| formula | case | method | remark | excess stress per surface in the direction of the 5.26 Å cell edge (positive values tensile) [N/m] | half the slab's total excess 2D stress perpendicular to the 5.26 Å lattice vector (tensile positive) [N/m] | absolute in-plane excess shear stress per surface parallel to the 5.26 Å cell edge [N/m] |
|---|---|---|---|---|---|---|
| t-Hf0.5Zr0.5O2 (100) slab in vacuum (P42/nmc, 8 cation layers) | orientation given for a 3.6 Å × 3.6 Å × 5.2 Å cell, alternating hafnium and zirconium planes, biaxial strain ε = +1.5%, bare surfaces | r2SCAN+rVV10 | not checked against measurements; the film left that phase as it relaxed, and what it became depends on the search | -6.66 | 9.86 | 0.07 |